Calculated properties

| compound | case | functional | remark | number of unpaired non-4f electrons (q = +1) | number of unpaired non-4f electrons (q = 0) | number of unpaired non-4f electrons (q = -1) |
|---|---|---|---|---|---|---|
| 4H-carborundum | erbium dopant on a silicon site, at the 2a Wyckoff position with 4 C nearest neighbours, average distance 1.88 Å | DFT-r2SCAN | the spin is unsure | 2 | 1 | 0.0 |